Simulation summary

Ca1 Pt3 Si2 [C2/m] by r2SCAN meta-GGA => Pt–Si nearest-neighbor distance 2.35 Å, Ca–Si nearest-neighbor distance 3.02 Å, Ca–Pt nearest-neighbor distance 3.07 Å
Br2 K8 O3 [C2/m] by r2SCAN+rVV10 => K–O nearest-neighbor distance 2.56 Å, K–Br nearest-neighbor distance 3.26 Å
Eu1 Na1 O8 Se2 [P-1] by r2SCAN meta-GGA => Se–O nearest-neighbor distance 1.62 Å, Na–O nearest-neighbor distance 2.34 Å, Eu–O nearest-neighbor distance 2.37 Å
Ce1 I6 Sc2 [C2/m] by r2SCAN+rVV10 => Sc–I nearest-neighbor distance 2.90 Å, Ce–I nearest-neighbor distance 3.21 Å
Lu1 O8 V2 Y1 [I-4m2] by r2SCAN meta-GGA => V–O nearest-neighbor distance 1.70 Å, Lu–O nearest-neighbor distance 2.27 Å, Y–O nearest-neighbor distance 2.28 Å
C14H14N2Na2O5 [Pc] by r2SCAN+rVV10 => O–H nearest-neighbor distance 0.98 Å, N–H nearest-neighbor distance 1.01 Å, C–H nearest-neighbor distance 1.08 Å, C–O nearest-neighbor distance 1.27 Å, C–N nearest-neighbor distance 1.37 Å, distance between nearest carbon atoms 1.38 Å
Cl6 Na1 Os1 [P42/m] by r2SCAN+rVV10 => Os–Cl nearest-neighbor distance 2.31 Å, Na–Cl nearest-neighbor distance 2.75 Å
Cr1 Rh4 [I4/m] by r2SCAN meta-GGA => Cr–Rh nearest-neighbor distance 2.67 Å